Computed values

rhombohedral TlHg2SbTe4 (No. 166)
functional: r2SCAN+rVV10
average volume per atom: 34.4 Å^3/atom

tetragonal NaLiO (No. 129)
functional: HSE06
calculated minimum direct energy gap: 5.18 eV

rhombohedral Ca2MnMoO6 (No. 146)
functional: r²SCAN
net magnetization: 0.00 μB/atom

double perovskite Sr2FeOsO6
functional: r2SCAN+U
E_f: -2.31 eV atom⁻¹